Calculations on ScGaCO (space group P6₃mc) with PBEsol (remark: without LO-TO splitting) yield a highest phonon wavenumber at q = 0 (without LO–TO splitting) of 669 cm^-1.
Calculations on Al₃AsSb₂ (space group I4̄m2) (+1.5% strain applied along the [001] axis) with r²SCAN (remark: without LO-TO splitting) yield a highest phonon wavenumber at q = 0 (without LO–TO splitting) of 357 cm^-1.
With optPBE-vdW, we obtain for ScMgPt₂Al (space group I4̄m2) (remark: without LO-TO splitting) a highest phonon wavenumber at q = 0 (without LO–TO splitting) of 394 cm^-1.
With PBEsol, we obtain for Ba2ScSbO6 (space group Fm-3m) (+0.75% biaxial strain in the (001) plane) (remark: without LO-TO splitting) a highest phonon wavenumber at q = 0 (without LO–TO splitting) of 730 cm^-1.